With HSE06 ΔSCF on r²SCAN+rVV10 geometries, we obtain for a surface N atom (bonded to 2 Si, and to C of the adsorbate; 0.4 Å below the adsorbate-free surface's top heavy atom) beside intact adsorbed CO2 on bare β-Si3N4 (0001) surface (adsorbate coverage of 0.67 per nm²) (remark: its lab check passed, but had no case like this; the surface is metastable, as it has a lower form) a core-level N 1s binding energy (from the vacuum level of the adsorbate-free surface, calibrated to one measured line) of 404.71 eV and a core-level N 1s binding-energy shift (relative to the substrate's own line) of 2.05 eV.
With PBEsol ΔSCF on r²SCAN+rVV10 geometries, we obtain for an N atom (bonded to N and O) of intact adsorbed N2O on clean monoclinic ZrO2(-111) surface (adsorbate coverage of 0.75 per nm²) (remark: its lab check passed, but had no case like this; less sure, as electrons probably drifted into a level that the hole pulls down) a core-level N 1s binding energy (from the vacuum level of the adsorbate-free surface, calibrated to one measured line) of 410.66 eV.
Calculations on a surface N atom (bonded to 3 Ti, and to Si of the adsorbate; 0.2 Å above the adsorbate-free surface's top heavy atom) beside the adsorbed product of the step N-H* + SiCl4 → N-SiCl3* + HCl on TiN(111), with a full layer of NH in the places of the next N (coverage 1.08 per nm²) with r²SCAN ΔSCF on r²SCAN+rVV10 geometries (remark: its lab check passed, but had no case like this; an idealized termination; the product may have lower forms) yield a core-level N 1s binding energy (from the Fermi level, calibrated to one measured line) of 396.88 eV, a core-level N 1s binding-energy shift (relative to the substrate's own line) of -0.34 eV, an initial-state part of the N 1s shift (relative to the substrate's own line) of -0.84 eV and a final-state (screening) part of the N 1s shift (relative to the substrate's own line) of 0.50 eV.
Calculations on an N atom (in C4H13N2O3Si; bonded to 2 C and Si; one of 2 alike) of the adsorbed product of the step O-SiH(NMe2)2* + O3 → O-SiH(NMe2)(NMeCH2-OOOH)* (earlier: SiH(NMe2)3 binds at O-H and loses NMe2 as HNMe2) on (101)-oriented α-cristobalite SiO2 with a single-silanol surface concentration of 4.9 × 10¹⁴ cm⁻² (adsorbate coverage of 0.61 per nm²) with r²SCAN ΔSCF on r²SCAN+rVV10 geometries (remark: its lab check passed, but had no case like this; the product may have lower forms) yield a core-level N 1s binding energy (from the vacuum level of the adsorbate-free surface, calibrated to one measured line) of 404.62 eV.
Calculations on a surface N atom (bonded to 2 H, and to C of the adsorbate; accepting an H bond from N, donating an H bond to N; 1.8 Å above the adsorbate-free surface's top heavy atom) beside reacted CO2 (turned into CH2NO2 (with NH2 from the slab, on Al)) on AlN(0001), with NH2 on three in four of the top Al atoms and NH3 on the rest (coverage 1.00 per nm²) with HSE06 ΔSCF on r²SCAN+rVV10 geometries (remark: its lab check passed, but had no case like this; the slab has an unscreened polarization field; the slab's own field lowers the top's lines by roughly 0.55 eV against the substrate's; other products may be lower) yield a core-level N 1s binding energy (from the vacuum level of the adsorbate-free surface, calibrated to one measured line) of 403.66 eV and a core-level N 1s binding-energy shift (relative to the substrate's own line) of 2.91 eV.
Calculations on an N atom (bonded to C and Ta; accepting an H bond from O) of intact adsorbed Ta(NtBu)(NMe2)3 on hydroxylated α-Al2O3(0001), with 15.3 bridging OH per nm² (coverage 0.73 per nm²) with PBEsol ΔSCF on r²SCAN+rVV10 geometries (remark: its lab check passed, but had no case like this) yield a core-level N 1s binding energy (from the vacuum level of the adsorbate-free surface, calibrated to one measured line) of 400.98 eV.
Calculations on an N atom (in C4H13N2OSn; bonded to 2 C and Sn, and to In of the surface) of the adsorbed product of the step O-Sn(NMe2)3* + H2O → O-Sn(NMe2)2(OH)* + HNMe2 (earlier: Sn(NMe2)4 binds at O-H and loses NMe2 as HNMe2) on hydroxylated cubic bixbyite In2O3(111) (3.4 bridging OH/nm²) (adsorbate coverage of 0.56 per nm²) with r²SCAN ΔSCF on r²SCAN+rVV10 geometries (remark: its lab check passed, but had no case like this; the product may have lower forms) yield a core-level N 1s binding energy (from the vacuum level of the adsorbate-free surface, calibrated to one measured line) of 402.57 eV.
With PBEsol ΔSCF on r²SCAN+rVV10 geometries, we obtain for an N atom (in C2H8NOTi; bonded to H, 2 C and Ti; donating an H bond to O) of the adsorbed product of the step (O)2Ti(NMe2)2* + H2O → (O)2Ti(NMe2)(OH)* + HNMe2 (earlier: Ti(NMe2)4 binds at O-H and loses NMe2 as HNMe2, then the grafted group loses NMe2 as HNMe2 to another O-H) on hydroxylated anatase TiO2(001), with 4.7 terminal OH per nm² (coverage 0.78 per nm²) (remark: its lab check passed, but had no case like this; the real surface's full reconstruction is left out; one NMe2 had taken a further hydrogen beforehand, which the equation doesn't show; the product may have lower forms) a core-level N 1s binding energy (from the vacuum level of the adsorbate-free surface, calibrated to one measured line) of 406.05 eV.
Calculations on an N atom (bonded to C and W, and to Cu of the surface) of intact adsorbed W(NtBu)2(NMe2)2 on bare Cu(111) slab (adsorbate coverage of 0.67 per nm²) with RPBE ΔSCF on r²SCAN+rVV10 geometries (remark: its lab check passed, but had no case like this) yield a core-level N 1s binding energy (from the Fermi level, calibrated to one measured line) of 397.59 eV.
With PBEsol ΔSCF on r²SCAN+rVV10 geometries, we obtain for an N atom (bonded to 3 H, and to Hf of the surface; donating an H bond to O) of intact adsorbed NH3 on monoclinic HfO2(001) hydroxylated to 7.6 bridged OH groups/nm² (adsorbate coverage of 0.95 per nm²) (remark: its lab check passed, but had no case like this) a core-level N 1s binding energy (from the vacuum level of the adsorbate-free surface, calibrated to one measured line) of 405.16 eV.
Calculations on an N atom (bonded to 2 C and Ta) of intact adsorbed Ta(NtBu)(NEt2)3 on bare Ru(0001) slab (adsorbate coverage of 0.63 per nm²) with r²SCAN ΔSCF on r²SCAN+rVV10 geometries (remark: its lab check passed, but had no case like this) yield a core-level N 1s binding energy (from the Fermi level, calibrated to one measured line) of 397.70 eV.
With PBEsol ΔSCF on r²SCAN+rVV10 geometries, we obtain for a surface N atom (bonded to 2 Ta, and to C of the adsorbate; 0.7 Å above the adsorbate-free surface's top heavy atom) beside intact adsorbed CO2 on distorted form of the adsorbate-free c-TaN(100) surface (adsorbate coverage of 0.65 per nm²) (remark: its lab check passed, but had no case like this; the thin slab distorts; the surface is metastable, as it has a lower form; the slab is probably too thin, so it may be 0.4 eV off; a bond of the surface opens) a core-level N 1s binding energy (from the Fermi level, calibrated to one measured line) of 397.31 eV and a core-level N 1s binding-energy shift (relative to the substrate's own line) of -1.33 eV.